Simulation summary

* shorted MFM stack of CoAl(110)/o-HfO2(001) (Pca21)/CoAl(110), sharp-interface monodomain model, 8 cation planes, CoAl (CsCl prototype) strained to the film's in-plane cell, cubic fluorite reference for P: RPBE on r²SCAN+rVV10 geometries (remark: the same calculation in HSE06 missed its lab check; the electrode is strained by up to 7.3%) hole barrier (interface that the polarization points toward) 1.93 eV
* MFM capacitor at 0 V (ferroelectric: Pca21 ZrO2 (001), both electrodes: Co-terminated CoSi2 (001)), 8 cation layers thick, fluorite-type CoSi2 strained to match the film, abrupt interfaces, single domain, polarization relative to cubic fluorite: HSE06 band edges on the r²SCAN+rVV10 line-up (remark: this method missed its lab check) hole barrier (interface that the polarization points toward) 2.33 eV